{"compound": "Pu3Rb3S8U", "space_group": "R-3m", "method": "r2SCAN+rVV10", "nearest neighbours (U–S) [Å]": 2.73, "nearest neighbours (Pu–S) [Å]": 2.80, "nearest neighbours (Rb–S) [Å]": 3.34}
{"compound": "Na2CaMnBr6", "space_group": "R3", "method": "r2SCAN+U+rVV10", "nearest neighbours (Mn–Br) [Å]": 2.68, "nearest neighbours (Ca–Br) [Å]": 2.85, "nearest neighbours (Na–Br) [Å]": 2.85}
{"compound": "In3Mg4Ni2", "space_group": "C2/m", "method": "r²SCAN", "nearest neighbours (Mg–Ni) [Å]": 2.65, "nearest neighbours (Ni–In) [Å]": 2.66}
{"compound": "C14H10N4O6", "space_group": "P21/c", "method": "r2SCAN+rVV10", "nearest neighbours (H–N) [Å]": 1.02, "nearest neighbours (C–H) [Å]": 1.08, "nearest neighbours (O–N) [Å]": 1.22, "nearest neighbours (C–O) [Å]": 1.24, "nearest neighbours (C–C) [Å]": 1.38}
{"compound": "LaSc2Zn9", "space_group": "R-3m", "method": "r²SCAN", "nearest neighbours (Zn–Zn) [Å]": 2.57, "nearest neighbours (Sc–Zn) [Å]": 2.99, "nearest neighbours (La–Zn) [Å]": 3.07}
{"compound": "O5Pu2Si", "space_group": "C2/c", "method": "r2SCAN+U", "nearest neighbours (Si–O) [Å]": 1.62, "nearest neighbours (Pu–O) [Å]": 2.31}
{"compound": "La4MgZn2", "space_group": "R-3m", "method": "r²SCAN", "nearest neighbours (La–Zn) [Å]": 3.10, "nearest neighbours (La–Mg) [Å]": 3.36}
{"compound": "C15H18O4S", "space_group": "P-1", "method": "r2SCAN+rVV10", "nearest neighbours (C–H) [Å]": 1.08, "nearest neighbours (C–O) [Å]": 1.21, "nearest neighbours (C–C) [Å]": 1.36, "nearest neighbours (O–S) [Å]": 1.50}